Computed values

## amorphous Al2O3 with 7.2 OH per nm², reaction O-[C3H9Si]* + Mo(NMe2)4 → O-Mo(NMe2)3* + [C3H9Si]NMe2 (Mo(NMe2)4 = tetrakis(dimethylamido)molybdenum) at a full inhibitor layer of (dimethylamino)trimethylsilane (bound by SiMe3(NMe2) + H* → SiC3H9* + C2H7N; 2.7 per nm²), less one molecule per cell,, 1.11 nm² cell, gas at 10 Pa
transition-state theory on optB88-vdW//r²SCAN+rVV10 results
remark: not checked against measurements; an unconfirmed saddle; one patch of a glass that a learned potential made; the separated products may be too high; the slab has a lower form; with estimated vibrations
log10 of the net rate per site in s⁻¹ at 150 °C, for this reaction in the absence of competing ones: -15.3
log10 of the net rate per site in s⁻¹ at 250 °C, for this reaction in the absence of competing ones: -13.3
log10 of the net rate per site in s⁻¹ at 350 °C, for this reaction in the absence of competing ones: -11.9

## tetragonal BaNi2As2 [I4/mmm], r2SCAN-relaxed structure
DFT-r2SCAN results
⟨vF⟩: 4.96 ×10⁵ m/s

## beta-silicon nitride, P substitutional on Si adjacent to a N-site vacancy, charge -1, spin 1/2, on the N site with 3 Si at a mean 1.74 Å, about C1 symmetry, nucleus: P with 3 N at 1.74 to 1.78 Å, part of the defect and with the most spin
DD-PBE0 on HSE06 geometries results
remark: this charge is never the stable one; the isotropic part lacks core polarization
A_iso(³¹P): -174 MHz
³¹P anisotropic hyperfine coupling constant b (A∥ = a + 2b): 50.2 MHz

## NH2-terminated α-cristobalite SiO2(101) (4.9 NH2/nm²), band of the wag of NH2 bonded to Hf and Si (the lower in wavenumber of 2 such; one mode per cell) at the reacting site after the step N-H* + HfCl4 → N-HfCl3* + HCl, lateral cell size 1.6 nm²
r²SCAN+rVV10 results
remark: such values missed their lab check in r2SCAN+rVV10; one of several forms of this termination; the product may have lower forms
band position (harmonic approximation): 896 cm-1

## otherwise H-covered Si(001)-2×1, reaction SiHCl3(g) → SiHCl2* + Cl* (dissociative adsorption) at neighbouring atoms of two dimers in one row (bare Ge and bare Ge), 2.36 nm² cell
transition-state theory on HSE06-D3(BJ)//r²SCAN+rVV10 results
remark: r2SCAN+rVV10 missed its lab check on barriers
log k (base 10, s⁻¹) referenced to the adsorbed state, T = 800 °C: 10.6
log k (base 10, s⁻¹) referenced to the adsorbed state, T = 1000 °C: 10.8

## gas-phase dissociative ionization e⁻ + SiF3(NEtMe) → SiF2(NEtMe)⁺ + F + 2 e⁻
ωB97M-V//ωB97X-D3(BJ) results
remark: not checked against measurements
thermodynamic energy threshold E_thr at 0 K: 13.93 eV

## gas-phase dissociative ionization e⁻ + CF3CH=CHF → CF3⁺ + CHF=CH + 2 e⁻, parent molecule: (E)-1,3,3,3-tetrafluoropropene
PBE0-D3(BJ)//ωB97X-D3(BJ) results
thermodynamic energy threshold E_thr at 0 K: 13.70 eV

## 2H-MoSe2:Nb (P63/mmc, [Nb] = 5.0×10²⁰ cm⁻³, 3.12% of Mo sites), layered bulk crystal, periodic neutral dopants, pristine r2SCAN+rVV10 cell, no SOC
r²SCAN on r²SCAN+rVV10 geometries results
remark: the same calculation in HSE06 missed its lab check; the sampled k-points may miss some valleys
optical effective mass of the undoped host with the same number of holes in a jellium background: 1.00 m_e
bare plasma energy of the undoped host with the same number of holes in jellium: 0.834 eV

## (2×1) phase of Cl-covered Ge(001), reaction GeH4(g) + Cl* → H* + GeH3Cl(g) (exchange with a surface group; the two bonds swap partners) at a surface Ge atom, 2.56 nm² slab cell
r²SCAN+rVV10 results
R(H-Ge) in the transition-state geometry, new bond: 1.64 Å
R(Ge-Cl) in the transition-state geometry, new bond: 2.70 Å
R(H-Ge) in the transition-state geometry, bond broken: 1.81 Å
R(Ge-Cl) in the transition-state geometry, bond broken: 2.84 Å
lower bound on ν‡ (imaginary mode, absolute value): 198 cm-1

## isolated slab with 8 metal-atom layers built from bulk P42/nmc ZrO2 in the (112) orientation, orientation given for a 3.6 × 3.6 × 5.2 Å bulk cell, each surface carrying 2 adsorbed H2O per 37 Å²
r²SCAN on r²SCAN+rVV10 geometries results
remark: not checked against measurements
energy of the uncleaved crystal above the bulk monoclinic phase (space group P21/c): 79.8 meV per cation

## TiSi2-type titanium digermanide, cell axes in order of increasing length a, b, c
r²SCAN + Boltzmann transport results
remark: this method missed its lab check
ρph along the a axis at 373 K: 16.6 uOhm cm
electrical resistivity due to phonon scattering at 373 K, current along b: 20.0 uOhm cm
phonon-limited electrical resistivity along c at 373 K: 17.5 uOhm cm
ρph,avg at 373 K (average over directions): 17.9 uOhm cm

## gas-phase dissociative ionization e⁻ + Mo(dmae) → Mo + dmae⁺ (rearranged) + 2 e⁻, dmae: 2-dimethylaminoethoxo
ωB97M-V//ωB97X-D3(BJ) results
remark: not checked against measurements
thermodynamic energy threshold E_thr at 0 K: 8.14 eV

## amorphous multicomponent oxide with In, Ga and Zn cations in a mole ratio of 5:1:6, O atom (neighbours Zn at 1.96 Å (which has 3 O), Zn at 1.97 Å (4 O), In at 2.11 Å (5 O), In at 2.16 Å (5 O); 2.71 Å from the defect) at an O vacancy (charge 0; the missing O was bonded to 2 In and 2 Zn; nearest metals Zn at 1.7 Å, In at 1.8 Å, In at 2.0 Å, Zn at 2.4 Å and Zn at 3.1 Å)
LAK ΔSCF on r²SCAN geometries results
remark: not checked against measurements; a learned potential made the glass
O 1s core-level binding energy shift relative to the O average in the defect-free film: 0.85 eV

## acetic acid adsorbed on chlorinated rutile TiO2(110), with 2.6 terminal Cl and 2.6 bridging Cl per nm², intact molecule, surface coverage 0.87 nm^-2
r²SCAN+rVV10 results
total Bader charge summed over the adsorbate atoms, net of nuclear charge: 0.06 e
adsorption-induced vacuum level shift: -0.95 eV

## Ge replacing one Si atom in the outermost atomic layer of the Si-terminated (112) surface of tetragonal WSi2
r²SCAN+rVV10 on rescaled rev-vdW-DF2 geometries results
remark: the same calculation in rev-vdW-DF2 missed its lab check on pure metals
energy to replace one silicon atom with germanium using the elemental solids as reservoirs: -0.15 eV
energy change on moving the impurity to this site from an equivalent site 4.4 Å below the surface: -0.82 eV

## CuAl2 (copper dialuminide) [I4/mcm], Zn substitutional on Cu
PBEsol on r²SCAN geometries results
remark: not checked against measurements
heat of solution of zinc (references: bulk Zn and bulk Cu): 0.57 eV

## L12 Al3Sc(111) / CsCl-type IrAl(110) junction, lower crystal first, 5:12 ratio of surface cells, max. strain 1.8%, 19° between close-packed directions of adjacent crystals
RPBE results
remark: the same calculation in r2SCAN missed its lab check; an idealized interface; a layer is distorted or partly rebuilt
work of adhesion of IrAl on Al3Sc: 2.20 J m-2

## iPrOH adsorbed on amorphous InGaZnO4 with 6.9 OH per nm², intact molecule, surface coverage 0.86 nm^-2
HSE06-D3//r²SCAN+rVV10 results
remark: not checked against measurements; one small patch, and a learned potential made the glass; the surface is metastable, as it has a lower form
ΔE_ads (negative means binding): -1.03 eV

## bare Cu(111), reaction SiH(NMe2)3 → Si(NMe2)3* + H* (SiH(NMe2)3 = tris(dimethylamino)silane), 0.88 nm² cell
r²SCAN+rVV10 results
Si–H separation at the saddle point for the bond that breaks: 1.71 Å
lower limit on the imaginary-mode wavenumber at the TS: 85 cm-1
ZPE correction to ETS (reference: separated reactants): -0.06 eV

## a-Ta2O5 with a surface OH coverage of 4.7 per nm², dichlorobis(cyclopentadienyl)hafnium adsorbed, lateral cell area: 1.27 nm²
rev-vdW-DF2//r²SCAN+rVV10 results
remark: not checked against measurements; one patch of a glass that a learned potential made; the slab has a lower form
energy of molecular adsorption, with negative values meaning bound: -1.27 eV

## the reaction MoCl4* + B* → MoCl3* + BCl* on Mo(110) precovered with 23.2 B per nm², 1.12 nm² cell
r²SCAN+rVV10//rev-vdW-DF2 results
remark: the same calculation in rev-vdW-DF2 missed its lab check on clean surfaces' barriers; the barrier may be too high, as the path starts above the reactants' lowest state
ΔETS relative to the clean surface (gas-phase reference for both): 1.48 eV

## amorphous SiOCN with 11% H (modelled as Si40O40N18C10H14), one Kr atom, at one cell's bottleneck, in a ring of 11 Si, 2 C, 2 N and 7 O atoms, centred 2.29 Å from the nearest atom of the undisturbed glass, closest contact Kr to H 2.47 Å, at the transition state
r²SCAN+rVV10 results
remark: the glass is a bond-switching model
net Bader charge of the krypton atom: 0.02 e
maximum atomic displacement of the glass: 0.27 Å
ΔE_strain of the amorphous host: 0.19 eV

## bond scission of adsorbed RhCl(CO) that gives Rh(CO)* and Cl* on rhodium (211)
RPBE//rev-vdW-DF2 results
activation barrier relative to the adsorbed reactant: 0.08 eV

## Re(0001) whose terrace holds 3.8 F atoms per nm², etch step *ReF3 + *F → ReF4(g) (the Re is an adatom, and takes F from the terrace), lateral cell area of 1.05 nm²
RPBE//r²SCAN+rVV10 results
remark: not checked against measurements; a structure isn't fully relaxed; the open-shell product is less sure; the path was followed in a higher electronic state
overall barrier including desorption (largest rise from any state to a later one): 2.60 eV